Mo diffusing along the (202̄1)[12̄10] STGB of hcp Ru
functional: RPBE
remark: the same calculation in r2SCAN missed its lab check
total activation energy for diffusion along [12̄10]: 2.86 eV
total activation energy for diffusion along [101̄4̄]: 4.05 eV
minimum activation energy over directions, referenced to bulk diffusion: -2.03 eV
ΔQ + E_seg for the direction of lowest activation energy, with ΔQ = Q_gb − Q_bulk: -2.22 eV

Mg diffusion in bulk Cu
functional: GGA-PBEsol
remark: the same calculation in r2SCAN missed its lab check
Q = E_f + E_m (E_f = 0 if no defect must form): 1.88 eV

B diffusion along the Σ17 (530)[001] symmetric tilt grain boundary in bcc Mo
functional: GGA-PBEsol
remark: the same calculation in r2SCAN missed its lab check
total activation energy for diffusion along [001]: 2.50 eV
total activation energy for diffusion along [35̄0]: 2.62 eV
minimum activation energy over directions, referenced to bulk diffusion: 1.26 eV
ΔQ + E_seg for the direction of lowest activation energy, with ΔQ = Q_gb − Q_bulk: -1.93 eV

H diffusion along the coincidence interface of Ru(0001) with TiN(001), 16:11 coincidence cell, rotation angle 4.3°, TiN strained by 3.1% and -0.2%
functional: r²SCAN
remark: this method missed its lab check; an idealized interface
total activation energy for diffusion along [21̄1̄0]: 0.45 eV
total activation energy for diffusion along [011̄0]: 0.45 eV
minimum activation energy over directions, referenced to bulk diffusion: -0.07 eV
ΔQ + E_seg for the direction of lowest activation energy, with ΔQ = Q_gb − Q_bulk: -0.21 eV

migration of P along a Σ3 [11̄0](111) symmetric tilt grain boundary in fcc-Rh
functional: RPBE
remark: the same calculation in r2SCAN missed its lab check
total activation energy for diffusion along [11̄0]: 1.70 eV
total activation energy for diffusion along [112̄]: 1.70 eV
minimum activation energy over directions, referenced to bulk diffusion: -0.19 eV
ΔQ + E_seg for the direction of lowest activation energy, with ΔQ = Q_gb − Q_bulk: -0.27 eV

migration of N along a Σ3 [11̄0](111) symmetric tilt grain boundary in fcc-Ir
functional: r²SCAN
remark: this method missed its lab check
total activation energy for diffusion along [11̄0]: 2.02 eV
total activation energy for diffusion along [112̄]: 2.02 eV
minimum activation energy over directions, referenced to bulk diffusion: -0.25 eV
ΔQ + E_seg for the direction of lowest activation energy, with ΔQ = Q_gb − Q_bulk: -0.33 eV

Bi diffusion along the coincidence interface of Cu(111) with Ti-terminated TiN(111), matched at 4:3 surface cells, rotated by 30°, TiN strained by -2.4% and -2.4%
functional: RPBE
remark: the same calculation in r2SCAN missed its lab check; an idealized interface
total activation energy for diffusion along [1̄01]: 0.80 eV
total activation energy for diffusion along [12̄1]: 0.80 eV
minimum activation energy over directions, referenced to bulk diffusion: -0.47 eV
ΔQ + E_seg for the direction of lowest activation energy, with ΔQ = Q_gb − Q_bulk: -0.94 eV